Calculated properties

We ran r2SCAN on Hf2InN3 (space group #164) and found that its bulk modulus B is 135 GPa.
Experiment gives Ta2Sn2O7 (sukulaite, Fd-3m) a density of 8.33 g/cm³ (synthetic). When Ta2Sn2O7 (space group #92) is calculated with r2SCAN, the calculated density is 7.73 g cm⁻³ and the E_coh is 6.23 eV per atom.